| Compound | Space group | System | Method | Remark | Result |
|---|---|---|---|---|---|
| cubic Y2O3 | Ia-3 | N on O's site, net spin 1 μB at charge +2 and 0 μB at charge +1 | DFT-HSE06 | one charge is never the lowest (negative U); the spin is unsure; such barriers missed their lab check, and real ones can be far lower | classical electron trapping barrier from configuration-coordinate potential energy curves, defect charge +2 before capture 1.35 eV; Marcus barrier for electron capture in charge state +2 0.99 eV |
| amorphous Ga-Zn oxide (Ga:Zn = 1:2) | - | Zn atom (bonded to 4 O; 3.72 Å from the defect) at an O vacancy (charge 0; the missing O was bonded to 1 Ga and 2 Zn; nearest metals Zn at 1.3 Å, Ga at 1.6 Å, Zn at 2.2 Å, Zn at 3.4 Å and Ga at 3.4 Å) | HSE06 on r²SCAN geometries | such values missed their lab check; a learned potential made the glass | ⁶⁷Zn NQCC (C_Q) 32.9 MHz |
| bare C54-TiSi2(001) | - | C atom (in C6O5W; bonded to O and W; C-O 1.18 Å, C-W 1.99 Å; one of 3 alike) of reacted W(CO)6 (split into C6O5W (on Si and Ti) and O (on Si and Ti)), coverage 0.64 per nm² | r²SCAN ΔSCF on r²SCAN+rVV10 geometries | its lab check passed, but had no case like this; the thin slab distorts; the surface is metastable, as it has a lower form; other products may be lower | binding energy of the C 1s photoemission line (zero at the Fermi level, calibrated using one measured line) 286.00 eV |
| amorphous In-Ga-Zn oxide (In:Ga:Zn = 2:1:3) | - | Zn atom (neighbours O at 1.98, 2.04, 2.05 and 2.07 Å; nearest metal Ga at 2.86 Å; 2.27 Å from the defect) at an O vacancy (charge +2; the missing O was bonded to 1 In, 1 Ga and 2 Zn; nearest metals Zn at 2.1 Å, Zn at 2.3 Å, In at 2.4 Å, Ga at 2.4 Å and Zn at 3.3 Å) | HSE06 ΔSCF on r²SCAN geometries | not checked against measurements; a learned potential made the glass; without the cell's charged background, about 0.2 eV higher per unit of positive charge | Zn 2p core-level binding energy shift relative to the Zn average in the defect-free film 0.65 eV |
| a shorted capacitor of wurtzite Al0.67Sc0.33N (0001) between Mo(110) electrodes | - | 8 cation planes thick, ordered alloy with zigzag chains of the rarer cation, bcc Mo strained to fit the film, single domain, with Ga in place of all the outermost cations at its top interface, polarized away from the top interface | r²SCAN+rVV10 | not checked against measurements; an interface reacted | film-center-to-bulk ratio of out-of-plane polarization 106 % |
| amorphous In-Zn mixed oxide with a molar In-to-Zn ratio of 1:1 | - | O atom (bonded to 2 In and 2 Zn; 3.26 Å from the defect) at an O vacancy (charge +2; the missing O was bonded to 4 In; nearest metals In at 1.7 Å, In at 2.5 Å, In at 2.7 Å, In at 2.7 Å and Zn at 3.5 Å) | LAK on r²SCAN geometries | such values missed their lab check; a learned potential made the glass; the structure isn't a minimum in HSE06 | ¹⁷O QCC (C_Q) 2.21 MHz |
| uncovered (111) face of rhodium | - | surface Rh atom (bonded to 9 Rh, and to N of the adsorbate; 0.1 Å above the adsorbate-free surface's top heavy atom) beside intact adsorbed HNEt2, coverage 1.01 per nm² | r²SCAN+rVV10 | - | smallest bond length d(Rh–Rh) 2.69 Å; Rh-Rh bond length (max) 2.75 Å; d(Rh–N_ads) 2.16 Å |
| zinc blende gallium arsenide | - | N at the As position neighboring an As monovacancy, net spin 0 μB at charge +1 and 1 μB at charge 0 | DFT-HSE06 | one charge is never the lowest (negative U); such energies were too low in their lab check | vertical excitation energy from the defect level to the CBM, initial charge state 0 1.04 eV; Eem^vert (h⁺ capture, initial q = 0) 0.31 eV; Franck-Condon photoionization energy for hole release from charge +1 1.32 eV |
| reaction Al(CH3)2(Cp)* → Al(CH3)(Cp)* + CH3* on Al-terminated θ-CuAl2(001) | - | - | harmonic transition-state theory on optB88-vdW//rev-vdW-DF2 | the same calculation in rev-vdW-DF2 missed its lab check on barriers; an adsorbate's ring lies on the surface, and has nearly left its metal | log10 of the forward rate constant in s⁻¹ at 200 °C 12.6; log10 of the forward rate constant in s⁻¹ at 300 °C 12.7; log10 of the forward rate constant in s⁻¹ at 400 °C 12.8 |
| low-cristobalite SiO2(101) (single-silanol coverage: 4.9 nm⁻²) | - | band of the O-H stretch of OH bonded to Si (one mode per cell) at the reacting site after the step O-H* + HfCp2Cl2 → O-Hf(C5H5)2Cl* + HCl, 1.6 nm² cell | rev-vdW-DF2 | not checked against measurements; the product may have lower forms | surface-normal component of the infrared intensity per cell 6.1 km/mol |
| aqueous cleavage of the Si-O bond of Si(OH)3-OPO(OH)2 (a cluster model of phosphosilicate glass) by HF with HCl | - | 3 further explicit waters, etchant at 1 mol/L, its parts already together, associative path | ωB97M-V/SMD//B3LYP-D4 | this method missed its lab check | electronic energy ΔE of the prereaction complex referenced to the free reactants -78.0 kJ/mol; ΔEel(separated reactants → TS1, Si–F formation + H transfer) -51.7 kJ/mol; electronic energy of INT (adduct) relative to infinitely separated reactants -102.1 kJ/mol; Eel(TS2, Si–O cleavage) − Eel(separated reactants) -87.1 kJ/mol; electronic energy of the product complex relative to the isolated reactants -107.0 kJ/mol |
| few-layer WSe2 (N = 6) with AbA BcB AbA CaC BcB CaC stacking | - | sites lettered from the bottom, anions in capitals | rev-vdW-DF2 with spin-orbit coupling | not checked against measurements | calculated energy gap 0.84 eV |
| gaseous IrOCl2 | - | name: dichlorooxoiridium | G0W0@ωB97X-D3(BJ)//ωB97X-D3(BJ) | not checked against measurements | binding energy of the occupied level numbered 13 from the HOMO, degenerate sets counted once 16.0 eV; binding energy of the occupied level numbered 14 from the HOMO, degenerate sets counted once 16.2 eV; binding energy of the occupied level numbered 15 from the HOMO, degenerate sets counted once 16.5 eV; binding energy of the occupied level numbered 16 from the HOMO, degenerate sets counted once 25.7 eV; binding energy of the occupied level numbered 17 from the HOMO, degenerate sets counted once 30.1 eV; binding energy of the occupied level numbered 18 from the HOMO, degenerate sets counted once 31.0 eV |
| amorphous In-Ga oxide (In:Ga = 1:2) | - | O atom (bonded to 2 In and 2 Ga; 3.19 Å from the defect) at an O vacancy (charge 0; the missing O was bonded to 2 In and 1 Ga; nearest metals In at 1.6 Å, Ga at 1.8 Å, In at 2.7 Å, Ga at 3.0 Å and Ga at 3.3 Å) | LAK on r²SCAN geometries | such values missed their lab check; a learned potential made the glass | ¹⁷O QCC (C_Q) 2.54 MHz |
| hafnium oxide | Pca21 | Si at the Hf position neighboring an O monovacancy, charge -1, spin 1/2, on the O site with 3 Hf at a mean 2.10 Å, about C1 symmetry, nucleus: O with 1 Si at 1.74 Å and 2 Hf at 2.07 to 2.20 Å, 1.74 Å from the atom with the most spin | DFT-HSE06 | the electron may be partly the host's own | ¹⁷O Fermi contact term -6.75 MHz; electron–nuclear dipolar coupling constant T for ¹⁷O (A∥ = A_iso + 2T) -4.39 MHz; oxygen-17 quadrupole coupling constant (QCC) -3.60 MHz; quadrupole asymmetry parameter 0.86; integrated spin magnetization in the atom's Voronoi volume 0.040 electrons; site-projected net spin of s character (PAW sphere) 0.001 electrons |
| InAlP2 | P-4m2 | Si on Al's site | DFT-r2SCAN | this charge state isn't settled | shortest Si–P separation, defect charge 0 2.35 Å; silicon displacement from the lattice site in the 0 charge state 0.18 Å |